At the DFT-PBEsol level, cubic HfIrLiSn (No. 216) (remark: without LO-TO splitting) shows a highest phonon wavenumber at q = 0 (without LO–TO splitting) of 386 cm^-1.

When GaS (P63/mmc) is measured, the highest zone-centre phonon is 357.6 cm⁻¹ (β, 298 K, A1g mode, Raman). At the rVV10 level, beta-gallium(II) sulfide (No. 194) (remark: without LO-TO splitting) shows a highest phonon wavenumber at q = 0 (without LO–TO splitting) of 343 cm^-1.

At the DFT-r2SCAN level, tetragonal Cl5Cs4Tl (No. 79) (uniaxial strain ε = -2.4% along [100]) (remark: without LO-TO splitting) shows a highest phonon wavenumber at q = 0 (without LO–TO splitting) of 131 cm^-1.

According to MACE-MPA-0+D3(BJ) (machine-learned potential), monoclinic AgIIn2S3 (No. 8) (remark: without LO-TO splitting) has a highest phonon wavenumber at q = 0 (without LO–TO splitting) of 315 cm^-1.